Calculated properties

Q: What does DD-r2SCAN give for the Mg-Cl pair (MgZr–ClO) in monoclinic ZrO₂ (lowest-energy configuration for each charge state) (remark: the supercell may bias an open shell's anisotropy; unreliable, as a carrier is only weakly bound; not checked against measurements)?
A: The change in formation energy per unit tensile biaxial strain in the (001) plane for charge state -2 with the Fermi level at the valence band maximum is -193 meV/% and the strain coefficient of the formation energy for uniaxial stress along [100], tension positive, charge state q = -2, EF = VBM is -132 meV/%.